DFT results

GGA-PBEsol gives the (100) surface of FeRh2Ge (I4/mmm) (5.9 Å film) a net magnetic moment μ of 0.94 μB per atom. SOGGA predicts that Bi3Ga3Sc10 (P-62m) has a mean density of states in a window of roughly ±0.4 eV centred on EF of 0.818 states/eV per atom. DFT-LDA predicts that Ti8C2N3 (C2/m) has a mean density of states in a window of roughly ±0.4 eV centred on EF of 0.523 states/eV per atom. r²SCAN gives Pb_Ge (site 1 of 2) in Ba4Ge2O (P21/m) (substituted fraction x = 1/8) a unit-cell edge length a of 8.003 angstrom, a b of 7.494 angstrom, a cell length c of 8.571 angstrom, a d_avg (doped site to nearest atom) of 2.941 angstrom and a relative variation of the volume per atom of 2.435 %.